Formula; Space group; System; Functional; Remark; Result
MnCoNiSe3; P21/m; -; DFT-r2SCAN; doubtful; "near-Fermi-level density of states (DOS, window half-width ≈ 0.4 eV) 0.553 states/eV per atom; spin polarization around the Fermi energy 30.79 %; largest local magnetic moment (spin contribution) 3.814 μ_B"
NaCl-type GaTe; -; point defect Cd_Ga, 1 of 16 replaced; HSEsol; -; near-Fermi-level density of states (DOS, window half-width ≈ 0.4 eV) 0.323 states/eV per atom
Hf3Sn2Se5Te5; P1; -; HSEsol; -; near-Fermi-level density of states (DOS, window half-width ≈ 0.4 eV) 0.111 states/eV per atom
NbRuCu; I4mm; point defect Ti_Nb, 1 of 9 replaced; rev-vdW-DF2; -; near-Fermi-level density of states (DOS, window half-width ≈ 0.4 eV) 0.650 states/eV per atom